Computed values

bixbyite indium oxide (space group Ia-3, No. 206), W(In)–V(In) complex, charge +1, spin 1/2, on the In site with 6 O at a mean 2.18 Å and the In site with 6 O at a mean 2.19 Å, about C1 symmetry, nucleus: In with 6 O at 2.13 to 2.22 Å, 4.15 Å from the atom with the most spin
functional: r2SCAN on HSE06 geometries
remark: this charge is never the stable one; the isotropic part lacks core polarization
¹¹⁵In isotropic hyperfine constant: -25.0 MHz
axial component of the ¹¹⁵In hyperfine tensor, (A∥ − a_iso)/2: 0.93 MHz